Computed values

Task: estimate the DFT (r2SCAN) result for a substitutional molybdenum impurity at the silicon site in 3C-silicon carbide.
Answer: molybdenum Bader net charge at a total defect charge of +2 1.79 e, molybdenum Bader net charge at a total defect charge of +1 1.63 e and molybdenum Bader net charge at a total defect charge of 0 1.44 e

Q: What does r2SCAN+rVV10 give for a substitutional molybdenum impurity at the boron site in h-boron nitride in P6<sub>3</sub>/mmc (remark: this charge state isn't settled)?
A: The molybdenum Bader net charge at a total defect charge of 0 is 1.61 e.

Q: What does DFT (r2SCAN) give for a substitutional molybdenum impurity at the indium site in wurtzite indium nitride?
A: The molybdenum Bader net charge at a total defect charge of +3 is 2.27 e.

Q: What does DFT (r2SCAN) give for Mo on Pb's site in tetragonal PbTiO3 in P4mm?
A: The molybdenum Bader net charge at a total defect charge of +4 is 2.80 e, the molybdenum Bader net charge at a total defect charge of +3 is 2.47 e and the molybdenum Bader net charge at a total defect charge of +2 is 2.27 e.

Task: estimate the DFT (r2SCAN) result for interstitial Mo in cubic SrTiO3 in Pm-3m (remark: this charge state isn't settled).
Answer: molybdenum Bader net charge at a total defect charge of +4 2.09 e

Task: estimate the DFT (r2SCAN) result for an interstitial molybdenum atom in sinoite (disilicon dinitride oxide).
Answer: molybdenum Bader net charge at a total defect charge of +3 1.76 e, molybdenum Bader net charge at a total defect charge of +2 1.34 e, molybdenum Bader net charge at a total defect charge of +1 0.88 e, molybdenum Bader net charge at a total defect charge of 0 0.60 e, molybdenum Bader net charge at a total defect charge of -1 0.27 e and molybdenum Bader net charge at a total defect charge of -2 -0.06 e

Task: estimate the r2SCAN+rVV10 result for the added Mo atom (originally bonded to 4 Mo) carrying 1 acac on Mo(110) with an adatom (1.75 nm² cell) (remark: a state may be metastable).
Answer: Bader net atomic charge (NAC) of Mo 0.58 e, summed ligand Bader charge -1.67 e, outward movement of the Mo atom 0.03 Å, shortest Mo–surface bond length 2.43 Å and number of bonds still linking the Mo atom to the surface 4

Task: estimate the r2SCAN+rVV10 result for a substitutional molybdenum impurity at the cadmium site in wurtzite cadmium sulfide.
Answer: molybdenum Bader net charge at a total defect charge of +2 1.53 e and molybdenum Bader net charge at a total defect charge of +1 1.39 e

Q: What does DFT (r2SCAN) give for Mo on Si's site in diamond cubic Si in Fd-3m (remark: may be far off, from a poor partition)?
A: The molybdenum Bader net charge at a total defect charge of 0 is 0.27 e and the molybdenum Bader net charge at a total defect charge of -1 is 0.15 e.

Task: estimate the DFT (r2SCAN) result for a substitutional molybdenum impurity at the gallium site in wurtzite gallium nitride.
Answer: molybdenum Bader net charge at a total defect charge of +3 2.30 e, molybdenum Bader net charge at a total defect charge of +2 2.09 e and molybdenum Bader net charge at a total defect charge of +1 1.85 e

Q: What does DFT (r2SCAN) give for a substitutional molybdenum impurity at the aluminum site in ordered Sc<sub>0.125</sub>Al<sub>0.875</sub>N in Cm (ordered alloy, Wyckoff position 2a, coordinated by 4 N at an average distance of 1.91 Å)?
A: The molybdenum Bader net charge at a total defect charge of +3 is 2.33 e, the molybdenum Bader net charge at a total defect charge of +2 is 2.10 e, the molybdenum Bader net charge at a total defect charge of +1 is 1.85 e, the molybdenum Bader net charge at a total defect charge of 0 is 1.54 e, the molybdenum Bader net charge at a total defect charge of -1 is 1.16 e and the molybdenum Bader net charge at a total defect charge of -2 is 0.69 e.

Q: What does DFT (r2SCAN) give for an interstitial molybdenum atom in bixbyite indium oxide in Ia-3 (remark: this charge state isn't settled)?
A: The molybdenum Bader net charge at a total defect charge of +6 is 2.76 e, the molybdenum Bader net charge at a total defect charge of +5 is 2.47 e, the molybdenum Bader net charge at a total defect charge of +4 is 2.15 e and the molybdenum Bader net charge at a total defect charge of +3 is 1.79 e.

Task: estimate the DFT (r2SCAN) result for an interstitial molybdenum atom in monoclinic hafnium oxide in P2<sub>1</sub>/c.
Answer: molybdenum Bader net charge at a total defect charge of +6 2.69 e, molybdenum Bader net charge at a total defect charge of +5 2.43 e, molybdenum Bader net charge at a total defect charge of +3 1.82 e, molybdenum Bader net charge at a total defect charge of +2 1.44 e, molybdenum Bader net charge at a total defect charge of +1 1.10 e and molybdenum Bader net charge at a total defect charge of 0 0.76 e

Task: estimate the DFT (r2SCAN) result for interstitial Mo in zinc-blende AlAs in F-43m.
Answer: molybdenum Bader net charge at a total defect charge of +2 0.23 e, molybdenum Bader net charge at a total defect charge of +1 -0.12 e and molybdenum Bader net charge at a total defect charge of 0 -0.47 e

Q: What does DFT (r2SCAN) give for Mo on Zr's site in ZrO2 in P42/nmc?
A: The molybdenum Bader net charge at a total defect charge of +2 is 2.85 e, the molybdenum Bader net charge at a total defect charge of +1 is 2.59 e, the molybdenum Bader net charge at a total defect charge of 0 is 2.31 e and the molybdenum Bader net charge at a total defect charge of -1 is 1.89 e.